Q: What does r²SCAN give for WGeSiO6 [P2]?
A: The mean distance d_avg of the 4 nearest atoms from the W site is 1.871 angstrom.